First-principles data

Task: estimate the r2SCAN+rVV10 result for Hf(NO3)4 adsorbed on a full inhibitor layer of (dimethylamino)trimethylsilane (bound by SiMe3(NMe2) + H* → SiC3H9* + C2H7N; 2.5 per nm²), less one molecule per cell, on amorphous HfO₂ with 6.7 OH/nm² (1.19 nm² cell) (remark: one patch of a glass that a learned potential made).
Answer: shortest distance from the molecule's O to the surface's Hf 2.23 Å, shortest distance from the molecule's Hf to the surface's O 2.16 Å, height of the precursor's Hf above the undisturbed layer's top heavy atom -2.3 Å and net Bader charge of the adsorbed molecule -0.25 e